{"compound": "Mn3Cr3O8", "space_group": "C2/m", "method": "r²SCAN+U", "minimum manganese–oxygen bond distance d_min [angstrom]": 1.95, "minimum chromium–oxygen bond distance d_min [angstrom]": 1.98}
{"compound": "ScY2Se4", "space_group": "#74", "method": "r²SCAN+rVV10", "minimum scandium–selenium bond distance d_min [angstrom]": 2.70, "minimum yttrium–selenium bond distance d_min [angstrom]": 2.82}
{"compound": "Ra2RbIO6", "space_group": "#148", "method": "DFT-r2SCAN", "minimum iodine–oxygen bond distance d_min [angstrom]": 1.89, "minimum rubidium–oxygen bond distance d_min [angstrom]": 2.66, "minimum radium–oxygen bond distance d_min [angstrom]": 2.83}
{"compound": "Ga2Ni7Ge2", "space_group": "#187", "method": "DFT-r2SCAN", "minimum nickel–gallium bond distance d_min [angstrom]": 2.28, "minimum nickel–germanium bond distance d_min [angstrom]": 2.28, "first-neighbor distance r(Ni–Ni) [angstrom]": 2.45}
{"compound": "Cs2CrNp2S6", "space_group": "C2/m", "method": "r²SCAN+rVV10", "minimum chromium–sulfur bond distance d_min [angstrom]": 2.49, "minimum neptunium–sulfur bond distance d_min [angstrom]": 2.73, "minimum cesium–sulfur bond distance d_min [angstrom]": 3.44}
{"compound": "AlNaK2O3", "space_group": "#67", "method": "DFT-r2SCAN", "minimum aluminum–oxygen bond distance d_min [angstrom]": 1.76, "minimum sodium–oxygen bond distance d_min [angstrom]": 2.33, "minimum potassium–oxygen bond distance d_min [angstrom]": 2.71}
{"compound": "Ba3Pt8Zn", "space_group": "R3m", "method": "DFT-r2SCAN", "first-neighbor distance r(Pt–Pt) [angstrom]": 2.70, "minimum platinum–zinc bond distance d_min [angstrom]": 2.78, "minimum barium–platinum bond distance d_min [angstrom]": 3.12}
{"compound": "Mn2Dy5O12", "space_group": "#12", "method": "r²SCAN+U", "minimum manganese–oxygen bond distance d_min [angstrom]": 1.87, "minimum dysprosium–oxygen bond distance d_min [angstrom]": 2.27}
{"compound": "CrK4Br6", "space_group": "#15", "method": "r²SCAN+U+rVV10", "minimum chromium–bromine bond distance d_min [angstrom]": 2.59, "minimum potassium–bromine bond distance d_min [angstrom]": 3.13}
{"compound": "Zn2Ru2P", "space_group": "#127", "method": "DFT-r2SCAN", "minimum ruthenium–phosphorus bond distance d_min [angstrom]": 2.24, "first-neighbor distance r(Zn–Zn) [angstrom]": 2.53}
{"compound": "Ag2S2O7", "space_group": "#2", "method": "DFT-r2SCAN", "minimum sulfur–oxygen bond distance d_min [angstrom]": 1.45, "minimum silver–oxygen bond distance d_min [angstrom]": 2.42}
{"compound": "NpScCdO6", "space_group": "#163", "method": "DFT-r2SCAN", "minimum neptunium–oxygen bond distance d_min [angstrom]": 2.01, "minimum scandium–oxygen bond distance d_min [angstrom]": 2.10, "minimum cadmium–oxygen bond distance d_min [angstrom]": 2.34}
{"compound": "AlRu2LaC", "space_group": "#63", "method": "DFT-r2SCAN", "minimum ruthenium–carbon bond distance d_min [angstrom]": 1.87, "minimum ruthenium–aluminum bond distance d_min [angstrom]": 2.57, "minimum lanthanum–carbon bond distance d_min [angstrom]": 2.81}
{"compound": "La2Cu4InAl3", "space_group": "P-4m2", "method": "DFT-r2SCAN", "minimum copper–aluminum bond distance d_min [angstrom]": 2.47, "minimum copper–indium bond distance d_min [angstrom]": 2.62, "minimum lanthanum–copper bond distance d_min [angstrom]": 3.27}
{"compound": "TlSr3Li2", "space_group": "#164", "method": "DFT-r2SCAN", "minimum lithium–strontium bond distance d_min [angstrom]": 3.46, "minimum strontium–thallium bond distance d_min [angstrom]": 3.50}
{"compound": "Al17W4", "space_group": "#15", "method": "DFT-r2SCAN", "first-neighbor distance r(Al–Al) [angstrom]": 2.57, "minimum tungsten–aluminum bond distance d_min [angstrom]": 2.63}